According to PET-MAD-S 1.6 (machine-learned potential), AgMgRbTe$_2$ in Cmme, orthorhombic has a lowest optical phonon at the zone centre (negative if imaginary) of -28.70 cm⁻¹.